Calculated properties

Compound, Symmetry, Case, Method, Remark, net spin magnetic moment per cell [Bohr magnetons], Maximum spin magnetic moment on a single atom [Bohr magnetons]
GeSi7, R3m, "neutral H interstitial, 32-atom cell", LDA, doubtful, 0.183, 0.017
trigonal Mo2SSeTe2, P3m1, "Fe_Mo (next to 3 S and 3 Te), 1/8 substitution", PBE0, -, 2, 3.181